Calculated properties

* cubic Ba₃NF₃ in Pm3̄m, #221: PBEsol electron effective mass 0.46 m_0
* orthorhombic ordered Rb₀.₇₅K₀.₂₅H in Cmmm, #65: LDA (remark: doubtful) electron effective mass 0.57 m_0
* tetragonal MgGa₂SnN₄ in I4̄2m, #121: PBEsol electron effective mass 0.13 m_0
* GaAl4As5 in I-4: TASK (remark: doubtful) electron effective mass 0.32 m_0
* trigonal Cd₂Al₂S₂Se₃ in P3̄m1, #164: rVV10 electron effective mass 0.12 m_0
* rhombohedral SnZnS₂ in R3m, #160: LDA (VWN) electron effective mass 0.45 m_0
* Ta2SbAsO10 in P-4: PBEsol electron effective mass 0.55 m_0
* orthorhombic Li₃AlP₂ in Ibam, #72: r²SCAN electron effective mass 0.68 m_0
* NbOsBi in F-43m: PBEsol (remark: doubtful: the gap is so narrow that the bands may be inverted) electron effective mass 0.31 m_0
* CaLi4P2 in R-3m: LDA electron effective mass 0.43 m_0
* Cu2GaBSe4 in I-4: HSE06 electron effective mass 0.15 m_0
* YZnPS in R-3m: rVV10 electron effective mass 0.16 m_0
* cubic CaNbOsGa in F4̄3m, #216: PBEsol electron effective mass 0.15 m_0
* tetragonal ZnGa₂SnAs₄ in I4̄2m, #121: EV93 electron effective mass 0.05 m_0
* orthorhombic KCuTe in Cmcm, #63: N12 electron effective mass 0.45 m_0
* rhombohedral La₂AlGaO₆ in R3̄, #148: PBEsol electron effective mass 1.48 m_0
* triclinic AgInSnTeSe₃ in P1, #1: PBEsol+D3(BJ) electron effective mass 0.10 m_0
* FeRhF6 in R-3: r²SCAN electron effective mass 1.62 m_0
* monoclinic BiAs₂PS₆ in Pm, #6: LDA electron effective mass 0.28 m_0
* cubic LiNbF₆ in Fm3̄m, #225: SCAN+rVV10 (remark: doubtful) electron effective mass 5.16 m_0
* Ag2CuTaTe4 in P-42m: vdW-DF2 (remark: doubtful) electron effective mass 1.09 m_0
* orthorhombic ordered Ga₀.₅Al₀.₅Sb in Pmm2, #25: vdW-DF-cx (remark: doubtful) electron effective mass 0.04 m_0
* Fr2Li3I5 in C2/m: SOGGA electron effective mass 0.29 m_0
* orthorhombic K₃VS₂Se₂ in Cmm2, #35: LDA electron effective mass 3.32 m_0
* monoclinic NbOClBr₂ in C2, #5: r²SCAN+D3(BJ)-ATM electron effective mass 3.83 m_0
* cubic Ba₃AsBr₃ in Pm3̄m, #221: PBEsol electron effective mass 0.36 m_0
* cubic Cs₂NaLuI₆ in Fm3̄m, #225: PBEsol electron effective mass 0.83 m_0
* LaYSe3 in Fdd2: PBEsol electron effective mass 0.49 m_0
* rhombohedral Ba₃Lu₄O₉ in R3̄, #148: r²SCAN electron effective mass 0.49 m_0
* tetragonal KAlS₂ in P4̄m2, #115: LDA electron effective mass 0.30 m_0
* cubic SnC₇ in P4̄3m, #215: AM05+SOC (remark: doubtful) electron effective mass 0.48 m_0
* Tl2PbCl6 in P-3m1: r²SCAN electron effective mass 0.65 m_0